Simulation summary

adsorbate-free Ru(0001), C atom (bonded to 3 H and C; C-C 1.51 Å) of intact adsorbed (3-aminopropyl)triethoxysilane, θ = 0.63 nm⁻² | r2SCAN on r2SCAN+rVV10 geometries (remark: a charge-transfer final state, so the main line may lie higher) | Bader charge of C (with the core hole, counting its charge): -1.18 e | adsorbate's gain of Bader electrons with the core hole (which overstates the charge transfer): 0.72
hydroxylated monoclinic HfO2(001), with 7.6 bridging OH per nm², N atom (bonded to 2 C, and to Hf of the surface) of intact adsorbed pyridine, coverage 0.95 per nm² | HSE06 ΔSCF on r2SCAN+rVV10 geometries (remark: its lab check passed, but had no case like this) | core-level N 1s binding energy (from the vacuum level of the adsorbate-free surface, calibrated to one measured line): 405.03 eV
silicon carbodiimide nitride (Aea2), cobalt substituting for silicon, chemical potentials referenced to the elemental phases | HSE06 (remark: a hybrid suits this metal reservoir poorly; not checked against measurements) | formation energy with Fermi level in mid gap: 3.68 eV | most stable charge with Fermi level in mid gap: -2 e | formation energy with Fermi level at valence band top (charge +1): 5.56 eV | formation energy with Fermi level at valence band top (charge 0): 5.75 eV | formation energy with Fermi level at valence band top (charge -1): 6.67 eV | formation energy with Fermi level at valence band top (charge -2): 9.46 eV
α-cristobalite SiO2(101) with 4.9 single silanols per nm², band of the symmetric Si-Cl stretch of Cl bonded to Si (mixed with the skeletal bend at Si bonded to C, two Cl and O; one mode per cell) at the reacting site after the step O-H* + Si(nPr)Cl3 → O-Si(nPr)Cl2* + HCl, 1.6 nm² cell | PBEsol (remark: not checked against measurements; the product may have lower forms; less sure, as it couples to atoms that were held) | infrared intensity (per cell, field normal to the surface): 15 km/mol
tantalum phosphide (I41md), free-standing (001) nanofilm (thickness 0.57 nm), thickness: 4 atomic layers, termination: asymmetric (Ta on top), top-side adsorbate: ordered Cl at 9 atoms/nm², temperature: 300 K, transport axis: in-plane <100> with the lower conductance | RPBE on rescaled r2SCAN geometries (remark: not checked against measurements) | ballistic conductance per width (Fermi level shifted by -0.2 eV): 3.73 G₀/nm | ballistic conductance per width (Fermi level shifted by -0.1 eV): 3.11 G₀/nm | ballistic conductance per width (Fermi level shifted by +0.1 eV): 2.62 G₀/nm | ballistic conductance per width (Fermi level shifted by +0.2 eV): 2.34 G₀/nm
hafnium nitride (Fm-3m), Ru randomly substituted for Hf, Hf-site fraction 6%, overall site fraction 2.9/100 | PBEsol (remark: many defects may have changed form on relaxing) | density: 13.8 g/cm³ | volume change from the perfect crystal with as many sites (uncertain by 0.5 points or more): 0.2 %
gas-phase ligand-exchange TS for InCl3 + SiH(CH3)3 → InHCl2 + SiCl(CH3)3, singlet-state reaction | ωB97X-D3(BJ) | magnitude of the imaginary frequency: 218 cm-1 | In-Si distance (additional bond between the two reactants): 3.15 Å | In-Si Mayer bond order (additional bond between the two reactants): 0.16 | total Hirshfeld charge on the first reactant's atoms: -0.17 e
a rearranged form of amorphous Si3N4 with F and NH, after adsorbing 0.9 HF per nm², 1.16 nm² cell | HSE06//r2SCAN+rVV10 (remark: a rebuilt layer, which a real surface needn't reach; one patch of a glass that a learned potential made) | highest occupied level of the slab's upper half (relative to vacuum): -7.16 eV | lowest unoccupied level of the slab's upper half (relative to vacuum): -1.84 eV
interstitial F at the coincidence interface of Pnma NiSi(010) with Ta-terminated WC-type TaN(0001), 1.42 nm² of interface per solute atom, surface cell ratio 5:19, relative rotation 7.4°, residual TaN strain 3.5% / -3% | PBEsol (remark: the same calculation in r2SCAN missed its lab check; an idealized interface, with no sites tried inside the TaN; the conductor would break within itself first) | Rice-Wang change in the work of separation per solute atom (negative if embrittling) (solute on the NiSi fracture surface): -2.52 eV
amorphous Ga-Zn oxide (Ga:Zn = 1:5), O atom (bonded to 2 Ga and 1 Zn; 3.49 Å from the defect) at interstitial H (charge -1; as H on metal; nearest metals Zn at 1.5 Å, Zn at 2.0 Å, Zn at 2.7 Å, Zn at 2.8 Å and Zn at 3.0 Å) | r2SCAN (remark: such values missed their lab check; a learned potential made the glass; usually not the lowest form at this charge) | quadrupole coupling C_Q of ¹⁷O: 4.93 MHz | field-gradient asymmetry η: 0.55
zinc sulfide (P63mc), wurtzite phase, under uniaxial tensile stress in the [10-10] direction | PBEsol (remark: the same calculation in r2SCAN missed its lab check) | ideal tensile strength (first peak of the true stress): 12.5 GPa
α-alumina, complex of carbon substituting for aluminum and lanthanum substituting for aluminum, lowest-energy structure taken separately for each charge | DD-r2SCAN (remark: not checked against measurements) | relaxation volume (charge +2, Fermi level at the valence band top): 19.0 Å³ | relaxation volume (charge +2, Fermi level at the conduction band bottom): 35.1 Å³
clean Si0.5Ge0.5(001) (2 × 1), band of the rock of CH3 bonded to Si (mixed with the wag of SiH2 bonded to C and Si; 2 modes per cell) at the reacting site after the step SiH3CH3(g) → SiH2CH3* + H* (at the two atoms of one dimer (bare Si and bare Si)), 2.5 nm² per periodic cell | rev-vdW-DF2 (remark: not checked against measurements; the product may have lower forms) | infrared intensity (per cell, field normal to the surface): 95 km/mol
diamond cubic silicon, complex of substitutional nitrogen and substitutional tin, net magnetization 0 μB (q = +1), 1 μB (q = 0) | HSE06 | mass-weighted displacement ΔQ between the charge states (+1/0): 2.34 amu^½ Å | largest displacement of an atom between the charge states (+1/0): 0.32 Å
gaseous FeMn(acac)3(hfac)2, from the crystal with space group P-1, 2 formula units per primitive cell, an ordered model of a disordered crystal | r2SCAN on an unrelaxed geometry taken from a crystal | energy of the S = 3 state relative to the S = 5 state: 72 kJ/mol | energy of the broken-symmetry S = 2 state relative to the S = 5 state: 73.0 kJ/mol | energy of the S = 4 state relative to the S = 5 state: 74 kJ/mol | energy of the broken-symmetry S = 0 state relative to the S = 5 state: 270.0 kJ/mol | energy of the S = 1 state relative to the S = 5 state: 274 kJ/mol | energy of the S = 0 state relative to the S = 5 state: 439 kJ/mol
wurtzite ZnO (P63mc), N on O's site, charge +1, 2 unpaired electrons, no free-carrier scattering, 1e20 defects/cm³, averaged over directions | r2SCAN + T-matrix and Boltzmann transport (remark: this method missed its lab check on dopants that give free carriers; leaves out scattering by the defect's spin or reorientation; sensitive to a small gap between the defect's levels) | lattice thermal conductivity at 300 K (with only the defect's mass change): 48.1 W/(m K)
4H-SiC (P63mc) doped with 7.6×10²⁰ cm⁻³ Be (1.56% of the C sublattice), periodic supercell, dopant charge state q = 0, k site next to 4 Si, undoped r2SCAN cell parameters, site point group 3m, SOC not included | HSE06 on r2SCAN geometries (remark: not checked against measurements; another form is close in energy, and other methods may prefer it; the valence band edge is ill-defined) | computed mean energy of the lowest minority-spin impurity band in the gap (above the valence band edge): 0.82 eV | computed bottom of the lowest minority-spin impurity band in the gap (above the valence band edge): 0.79 eV | computed top of the lowest minority-spin impurity band in the gap (above the valence band edge): 0.96 eV | filling of the lowest minority-spin impurity band in the gap: 100 % | share on Be of the lowest minority-spin impurity band in the gap: 28 % | share on Be's neighbors of the lowest minority-spin impurity band in the gap: 29 %
zircon (ZrSiO4), palladium substituting for silicon | r2SCAN | distance from the Pd atom to its nearest neighbour, O (charge +2): 1.82 Å | displacement of the Pd atom from the lattice site (charge +2): 0.03 Å | distance from the Pd atom to its nearest neighbour, O (charge +1): 1.83 Å | displacement of the Pd atom from the lattice site (charge +1): 0.05 Å | distance from the Pd atom to its nearest neighbour, O (charge 0): 1.84 Å | displacement of the Pd atom from the lattice site (charge 0): 0.17 Å
palladium silicide (P-62m), vacancy-mediated migration of scandium, replacing palladium, with a palladium-site vacancy as its partner | PBEsol on r2SCAN geometries (remark: not checked against measurements; activation energies built on it missed their lab check) | migration barrier (within the (001) plane): 1.39 eV | upper bound on the migration barrier (in all three dimensions): 2.10 eV | top of the highest hop in which the guest moves (above the lowest guest-vacancy pair): 1.19 eV
platinum dialuminide (Fm-3m), C1 fluorite lattice, compression ∥ [100], all other σij = 0 | r2SCAN | Young's modulus (at small strain): 100 GPa
near-interface N_O in an a-Al2O3/a-In3GaZn2O8 stack, 6.9 Å from interface 1 on the amorphous In3GaZn2O8 side | TASK (remark: one site in one model; shallow levels aren't counted; includes a wider rearrangement of the stack; a more oxidized form may be more stable) | stable charge with the Fermi level at the VBM of amorphous In3GaZn2O8: 5 e | stable charge with the Fermi level at the CBM of amorphous In3GaZn2O8: -1 e
an O vacancy near the interface of amorphous La2O3 on amorphous SiO2, 0.3 Å into the amorphous SiO2 from interface 1, at a site bonded to 2 La + 1 Si | r2SCAN (remark: one site in one model; not converged with the cell's size; the same calculation in HSE06 missed its lab check) | effective correlation energy U (charge +1): -0.39 eV
a-InZnO (In:Zn = 2:1), O atom (bonded to 3 In and 1 Zn; 2.67 Å from the defect) at an O vacancy with one H 2.5 Å away (charge -1; as H on metal; the missing O was bonded to 4 In; the metals nearest to the vacant site are In at 1.6 Å, In at 1.9 Å, In at 2.4 Å, In at 2.6 Å and Zn at 3.6 Å) | r2SCAN (remark: such values missed their lab check; a learned potential made the glass; it may ionize in a larger cell; metals trap two of the electrons, and in HSE06 such forms are almost never as stable as charge +1; the sign means little, as η is near 1) | quadrupole coupling C_Q of ¹⁷O: -1.70 MHz | field-gradient asymmetry η: 0.95
perovskite-phase BaTiO3 with Ca occupying 2 of the Ba sites and Zr occupying 2 of the Ti sites in 8 formula units, one quasi-random cell, stress-free, space group Cm, pseudocubic axes a ≤ b ≤ c, single domain at 0 K and fixed strain | PBEsol (remark: the same calculation in r2SCAN+rVV10 missed its lab check; functionals disagree over twofold along one direction; the cell is polar, so this may be a frozen ferroelectric's response; its symmetry isn't settled) | mean static permittivity: 52.0 | static permittivity along a: 64.9 | static permittivity along b: 64.9 | static permittivity along c: 26.4